Computed values

Compound	Space group	Case	Functional	Remark	¹³C hyperfine tensor eigenvalue with the smallest absolute value [MHz]	A(¹³C) principal value (second largest in magnitude) [MHz]	Principal ¹³C hyperfine coupling constant of largest magnitude [MHz]	Part of the ¹³C hyperfine constant a_iso due to core-electron spin polarization [MHz]
4H-silicon carbide	-	interstitial silver atom, 4H polytype, charge 0, spin 1/2, about Cs symmetry, nucleus: C with 4 Si at 1.79 to 1.91 Å, 1.79 Å from the atom with the most spin	hybrid DFT (HSE06)	this charge is never the stable one	29.8	30.0	40.8	-2.42
C	Fd-3m	Os on C's site, charge -1, spin 1/2, about C3v symmetry, nucleus: C with 4 C at 1.54 to 1.56 Å, 3.08 Å from the atom with the most spin, mean of 3 alike	hybrid DFT (HSE06)	-	12.9	12.9	14.6	0.12